First-principles data

LaPtAlO₆ (space group #149), -2% equibiaxial strain in (101̄0); MACE-MPA-0 (machine-learned potential); E_strained − E_unstrained 5.985 meV atom⁻¹; average in-plane stress (tensile positive) -3.628 GPa
ordered ZnSe₀.₂₅Te₀.₅S₀.₂₅ (space group #8), +1.6% [001] uniaxial strain, lateral dimensions fixed; MACE-MPA-0 (machine-learned potential); E_strained − E_unstrained 1.648 meV atom⁻¹; uniaxial stress (tension positive) 1.282 GPa
Ir₅CoAl₄ (space group #123), -0.5% equibiaxial strain in (001); MACE-MPA-0 (machine-learned potential); E_strained − E_unstrained 0.518 meV atom⁻¹; average in-plane stress (tensile positive) -1.257 GPa
Sn4Se3Te (space group Cmmm), +1.2% biaxial strain in the (010) plane; PET-OMat-S (machine-learned potential); E_strained − E_unstrained 3.070 meV atom⁻¹; average in-plane stress (tensile positive) 1.367 GPa
In₃Ga₄SbAs₆ (space group #160), -1% equibiaxial strain in (0001); DFT-PBEsol; E_strained − E_unstrained 2.167 meV atom⁻¹; average in-plane stress (tensile positive) -1.294 GPa
BaSr₂Ti₃O₉ (space group #164), under biaxial strain of +2.4% in the (0001) plane, other dimensions fixed; SevenNet-l3i5 (machine-learned potential); E_strained − E_unstrained 16.96 meV atom⁻¹; average in-plane stress (tensile positive) 8.659 GPa
ordered ScTe₀.₅S₀.₅ (space group #160), +1% equibiaxial strain in (101̄0); PET-OMat-S (machine-learned potential); E_strained − E_unstrained 2.252 meV atom⁻¹; average in-plane stress (tensile positive) 1.622 GPa
Ba3ZrTi2O9 (space group Pmm2), +1% biaxial strain in the (010) plane; DFT-r2SCAN; E_strained − E_unstrained 1.860 meV atom⁻¹; average in-plane stress (tensile positive) 2.488 GPa
NpGa₃ (space group #123), +2.25% uniaxial deformation along [110]; PET-OMat-S (machine-learned potential) (remark: not the ground state); E_strained − E_unstrained 3.237 meV atom⁻¹; uniaxial stress (tension positive) 2.310 GPa
K6AsBi (space group P-6m2), -0.5% biaxial strain in the (10-10) plane; SCAN+rVV10; E_strained − E_unstrained -0.008 meV atom⁻¹; average in-plane stress (tensile positive) -0.146 GPa
ordered Ga₀.₄Al₀.₆P (space group #160), +3.6% uniaxial deformation along [112̄0]; PET-MAD-S 1.6 (machine-learned potential); E_strained − E_unstrained 9.885 meV atom⁻¹; uniaxial stress (tension positive) 4.292 GPa
CdGa₄Sb₄Se (space group #160), -0.8% equibiaxial strain in (0001); DFT-PBEsol; E_strained − E_unstrained 1.458 meV atom⁻¹; average in-plane stress (tensile positive) -0.918 GPa
MnCo₇ (space group #225), +1% equibiaxial strain in (110); MEAM (force field); E_strained − E_unstrained 2.257 meV atom⁻¹; average in-plane stress (tensile positive) 3.228 GPa
Ga₇N₃As₃Sb (space group #44), +2% uniaxial deformation along [100]; DFT-r2SCAN (remark: doubtful); E_strained − E_unstrained 2.663 meV atom⁻¹
TiCo₈ (space group #139), -1.6% uniaxial deformation along [001]; MEAM (force field); E_strained − E_unstrained 1.250 meV atom⁻¹; uniaxial stress (tension positive) -2.202 GPa
ordered In₀.₈Ga₀.₂As₀.₂Sb₀.₈ (space group #44), -0.8% equibiaxial strain in (001); SOGGA (remark: doubtful); E_strained − E_unstrained 0.858 meV atom⁻¹
Cr2MoVN4 (space group P-6m2), -0.75% biaxial strain in the (0001) plane; MACE-MPA-0 (machine-learned potential); E_strained − E_unstrained 1.609 meV atom⁻¹; average in-plane stress (tensile positive) -3.878 GPa
TiMnTe4 (space group P-3m1), -1.5% biaxial strain in the (0001) plane; rev-vdW-DF2; E_strained − E_unstrained 2.299 meV atom⁻¹; average in-plane stress (tensile positive) -1.085 GPa
ordered In₀.₇₅Ga₀.₂₅Te₀.₂₅S₀.₇₅ (space group #6), -0.5% equibiaxial strain in (001); DFT-PBEsol; E_strained − E_unstrained 0.312 meV atom⁻¹; average in-plane stress (tensile positive) -0.340 GPa
PtS (space group #84), [100]–[001] shear strain: +1.5%; DFT-r2SCAN; E_strained − E_unstrained 0.574 meV atom⁻¹; shear stress 0.716 GPa
InAlSe3 (space group Cmc21), -1.5% biaxial strain in the (010) plane; PET-OMAD-S+D3(BJ) (machine-learned potential); E_strained − E_unstrained 3.862 meV atom⁻¹; average in-plane stress (tensile positive) -1.728 GPa
Sc₃Y₂Ga₂N₇ (space group #160), under biaxial strain of +2.4% in the (0001) plane, other dimensions fixed; SevenNet-l3i5 (machine-learned potential); E_strained − E_unstrained 18.45 meV atom⁻¹; average in-plane stress (tensile positive) 9.877 GPa
ordered LaPd₂Ga₀.₅Al₁.₅ (space group #115), -2.4% uniaxial deformation along [001]; DFT-HSE06 (remark: doubtful); E_strained − E_unstrained 2.777 meV atom⁻¹
ordered Si₂.₅Sn₁.₅C (space group #8), +1% uniaxial deformation along [010]; SevenNet-0 (machine-learned potential); E_strained − E_unstrained 0.529 meV atom⁻¹; uniaxial stress (tension positive) 0.835 GPa
In2Ga5PSb6 (space group R3m), +3.6% uniaxial strain along [0001]; CHGNet 0.3.0+D3(BJ) (machine-learned potential) (remark: doubtful: it relaxed to a cell whose proportions differ from the given one's by over 8%); E_strained − E_unstrained 3.494 meV atom⁻¹; uniaxial stress (tension positive) 1.003 GPa
L12 PdCu₃ (space group #221), +0.75% uniaxial deformation along [110]; EAM (force field); E_strained − E_unstrained 0.167 meV atom⁻¹; uniaxial stress (tension positive) 0.540 GPa
ordered Sr₃Si₀.₇₅Ge₀.₂₅O (space group #6), -3% uniaxial deformation along [001]; PET-OMat-S (machine-learned potential); E_strained − E_unstrained 5.292 meV atom⁻¹; uniaxial stress (tension positive) -2.235 GPa
IrCo₅Ni (space group #65), +1% equibiaxial strain in (100); DFT-r2SCAN (remark: doubtful); E_strained − E_unstrained 1.768 meV atom⁻¹; average in-plane stress (tensile positive) 2.474 GPa
Mg₄HgPbSe₄Te₂ (space group #8), -1.5% equibiaxial strain in (010); CHGNet 0.3.0 (machine-learned potential); E_strained − E_unstrained 0.872 meV atom⁻¹; average in-plane stress (tensile positive) -0.287 GPa
Bi2Te3 (space group Fdd2), -2% biaxial strain in the (100) plane; DFT-PBEsol; E_strained − E_unstrained 3.180 meV atom⁻¹; average in-plane stress (tensile positive) -0.745 GPa
La₂Ni₄ZnGa₃ (space group #115), +1.2% uniaxial deformation along [110]; MACE-MPA-0 (machine-learned potential); E_strained − E_unstrained 0.179 meV atom⁻¹; uniaxial stress (tension positive) 0.270 GPa
KCN5O2 (space group Cc), -1% biaxial strain in the (001) plane; PET-MAD-S 1.6 (machine-learned potential); E_strained − E_unstrained 0.125 meV atom⁻¹; average in-plane stress (tensile positive) -0.185 GPa